Simulation summary

At the r2SCAN+SOC level, a bromine dopant on a tellurium site in Zr6AlTe2 [P31m] (substituted fraction x = 1/6) shows a density of states N(E) averaged over approximately E_F ± 0.4 eV of 0.740 states/eV per atom.